hafnium oxide (HfO$_{2}$) (Pca2$_{1}$, No. 29), complex formed by a Ta substitutional on Hf and a Mg substitutional on Hf, in its lowest form at each charge; DD-r²SCAN (remark: the supercell may bias an open shell's anisotropy; not checked against measurements); slope of defect formation energy vs. (001) biaxial tensile strain, charge state -2, Fermi level at VBM: 2 meV/%; rate of change of formation energy with axial tensile strain, stress applied along [100] only, charge -2, electron chemical potential at the valence band maximum: 48 meV/%
monoclinic zirconia, complex formed by a Sc substitutional on Zr and a N substitutional on O, in its lowest form at each charge; r2SCAN (remark: the supercell may bias an open shell's anisotropy; not checked against measurements); slope of defect formation energy vs. (001) biaxial tensile strain, charge state +1, Fermi level at VBM: -8 meV/%; rate of change of formation energy with axial tensile strain, stress applied along [100] only, charge +1, electron chemical potential at the valence band maximum: -28 meV/%
α-alumina (R$\bar{3}$c, No. 167), complex formed by a Cu interstitial and a Mg substitutional on Al, in its lowest form at each charge; DD-r²SCAN (remark: the supercell may bias an open shell's anisotropy; not checked against measurements); slope of defect formation energy vs. (001) biaxial tensile strain, charge state +1, Fermi level at VBM: -96 meV/%; strain sensitivity of the defect formation energy under [100] uniaxial tensile stress, signed minimum over orientations (q = +1, Fermi level at VBM): -48 meV/%; maximum strain derivative of the defect formation energy over orientations, uniaxial tension along [100], charge state +1, Fermi level at the VBM: -7 meV/%
sinoite (disilicon dinitride oxide), Bi substitutional on Si, in its lowest form at each charge; HSE06 (remark: the supercell may bias an open shell's anisotropy; not checked against measurements); slope of the defect formation energy versus biaxial strain in the (001) plane (tensile positive) for charge state 0: -237 meV/%; slope of defect formation energy vs. axial tensile strain, uniaxial stress in the [100] direction, q = 0: -141 meV/%
low quartz (silica), complex formed by a H interstitial and a Si vacancy, in its lowest form at each charge; HSE06 (remark: the supercell may bias an open shell's anisotropy; depends on the cell's size; not checked against measurements); slope of defect formation energy vs. (001) biaxial tensile strain, charge state +1, Fermi level at VBM: -6 meV/%; strain sensitivity of the defect formation energy under [100] uniaxial tensile stress, signed minimum over orientations (q = +1, Fermi level at VBM): -54 meV/%; maximum strain derivative of the defect formation energy over orientations, uniaxial tension along [100], charge state +1, Fermi level at the VBM: 60 meV/%
beta-Ga2O3 (C2/m), C on O's site next to Ca on Ga's site, in its lowest form at each charge; r2SCAN (remark: the pair may not be bound; the supercell may bias an open shell's anisotropy; not checked against measurements); slope of defect formation energy vs. (001) biaxial tensile strain, charge state -2, Fermi level at VBM: -385 meV/%; rate of change of formation energy with axial tensile strain, stress applied along [100] only, charge -2, electron chemical potential at the valence band maximum: -107 meV/%
bixbyite In2O3 (Ia-3), Hf on In's site next to Mg on In's site, in its lowest form at each charge; HSE06 (remark: the supercell may bias an open shell's anisotropy; not checked against measurements); lower bound over defect orientations of the formation energy change per unit tensile biaxial strain in the (001) plane, charge +1, Fermi level at VBM: 20 meV/%; upper bound over defect orientations of the formation energy change per unit tensile biaxial strain in the (001) plane, charge +1, Fermi level at VBM: 92 meV/%; strain sensitivity of the defect formation energy under [110] uniaxial tensile stress, signed minimum over orientations (q = +1, Fermi level at VBM): 2 meV/%; maximum strain derivative of the defect formation energy over orientations, uniaxial tension along [110], charge state +1, Fermi level at the VBM: 38 meV/%
rutile GeO2 (P42/mnm), Fe on Ge's site, in its lowest form at each charge; DD-r²SCAN (remark: the supercell may bias an open shell's anisotropy; not checked against measurements); slope of defect formation energy vs. (001) biaxial tensile strain, charge state +1, Fermi level at VBM: 2 meV/%; rate of change of formation energy with axial tensile strain, stress applied along [100] only, charge +1, electron chemical potential at the valence band maximum: 1 meV/%